Calculated properties

Compound	Theory	Length of the newly formed Si–I bond in the first product [angstrom]	MBO(Si–I) for the new bond in the first product	net atomic charge of Si in the first product by Hirshfeld partitioning [e]	Newly formed Al–Br bond distance in product 2 [angstrom]	Al-Br Mayer BO (bond formed, product 2)	Hirshfeld partial charge q(Al) in the second product [e]
gas-phase formation of SiBr3I and AlBrI2 from SiBr4 and AlI3 via ligand exchange	ωB97X-D3(BJ)	2.39	1.25	0.23	2.23	1.26	0.38